Mg2TiGeO6 in C2/m (on the lattice of Mg2SnGeO6) was studied in HSE06, where its nearest-neighbor distance averaged over all atoms equals 1.961 Å and its mean Ti-site bond distance (CN = 6) equals 1.982 Å.